1. Li4UO5 [I4/m], (110) surface, 14.2 Å film: r2SCAN+SOC ionization energy 5.35 eV
2. MgHN(110) surface [Ama2], 7.0-Å-thick slab: r2SCAN meta-GGA ionization energy 4.73 eV